Simulation summary

r²SCAN run on Ag1 In1 Te2 (space group I-42d), Be substitutional on In, 1 in every 8 substituted (remark: doubtful) finished: substitutional energy = 0.8 eV
vdW-DF3-opt1 run on Cu2 Ge4 V1 Zr1 (space group P4mm), In substitutional on Ge (next to 4 Cu and 4 V), 1 in every 16 substituted (remark: doubtful: it includes the strain energy of another functional's geometry) finished: substitutional energy = 0.6 eV
PET-OMAD-S (machine-learned potential) run on PtPdSi (space group P4/nmm), In substituting for Si, 1 in 8 finished: substitutional energy = 0.8 eV
rVV10 run on SiS2 (space group P21/c), Bi substituting for Si, 1 in 12 finished: substitutional energy = 2.6 eV
PBEsol run on C1 N2 Nb3 (space group P21), As substitutional on N (site 1 of 2), 1 in every 8 substituted finished: substitutional energy = 4.8 eV
SevenNet-l3i5 (machine-learned potential) run on Ga1 In1 Mg1 O4 (space group Imma), Zn substitutional on In, 1 in every 4 substituted finished: substitutional energy = 1.7 eV
N12 run on N6 Nb3 Ti1 Zr2 (space group P3m1), S substitutional on N (site 3 of 6), 1 in every 24 substituted (remark: doubtful: it includes the strain energy of another functional's geometry) finished: substitutional energy = 2.6 eV
r²SCAN run on tetragonal zircon BiVO4, Y substitutional on vanadium, 1 in every 6 substituted finished: substitutional energy = 3.2 eV
PBEsol run on Ir1 N2 (space group P21/c), Er substitutional on Ir, 1 in every 12 substituted finished: substitutional energy = -1.7 eV
HSE06 run on Cd1 Na1 Te2 Tl1 (space group C2/m), Bi substitutional on Cd, 1 in every 6 substituted (remark: doubtful: it includes the strain energy of another functional's geometry) finished: substitutional energy = 1.9 eV
PBEsol run on wurtzite-stannite Cu2CdSiS4, Ti substitutional on Cd, 1 in every 4 substituted finished: substitutional energy = -0.1 eV
optB88-vdW run on Nb2 S1 (space group C2/m), Se substitutional on S (site 1 of 2), 1 in every 12 substituted (remark: doubtful: it includes the strain energy of another functional's geometry) finished: substitutional energy = 0.9 eV
PBEsol run on Cr2AlC (space group R3m), V substituting for Cr (site 2 of 2), 1 in 14 finished: substitutional energy = -0.7 eV
SevenNet-l3i5 (machine-learned potential) run on Pb1 Se2 Sn1 (space group R-3m), Cl substitutional on Se (next to 6 Pb), 1 in every 16 substituted finished: substitutional energy = -0.4 eV
r²SCAN run on Be1 Hg3 Te4 (space group I-42m), Au substitutional on Hg (site 2 of 2), 1 in every 12 substituted finished: substitutional energy = 0.7 eV
r²SCAN+SOC run on Mo4 Nb3 W2 (space group P-3m1), vanadium substitutional on Mo (next to 4 Nb and 4 W), 1 in every 16 substituted (remark: doubtful: it includes the strain energy of another functional's geometry) finished: substitutional energy = 0.1 eV
BLYP run on Al5 Co2 (space group P63/mmc), Pd substitutional on Al (next to 6 Al and 6 Co), 1 in every 20 substituted (remark: doubtful: it includes the strain energy of another functional's geometry) finished: substitutional energy = 0.2 eV
r²SCAN+rVV10 run on chalcopyrite ZnSiAs2, Sb substitutional on As, 1 in every 16 substituted finished: substitutional energy = 0.8 eV
PBEsol run on delafossite AgInO2, Se substitutional on Ag, 1 in every 16 substituted finished: substitutional energy = 0.5 eV
LDA run on Al2 As6 Ga5 P1 (space group I-4m2), Te substitutional on As (site 2 of 3), 1 in every 12 substituted (remark: doubtful: it includes the strain energy of another functional's geometry) finished: substitutional energy = 1.1 eV
SOGGA run on Fe2Zr3Si4 (space group C2/m), Hf substituting for Zr (13-fold site), 1 in 9 finished: substitutional energy = 0.1 eV
HSE06 run on K1 Sb1 Zn1 (space group P-6m2), Li substitutional on Zn, 1 in every 8 substituted (remark: doubtful: it includes the strain energy of another functional's geometry) finished: substitutional energy = 0.3 eV
PBEsol run on LaAuO (space group P4/nmm), Zn substituting for Au, 1 in 16 finished: substitutional energy = 0.3 eV
PBEsol run on Bi2Si3O9 (space group P63/m), Sr substituting for Bi, 1 in 4 finished: substitutional energy = -2.3 eV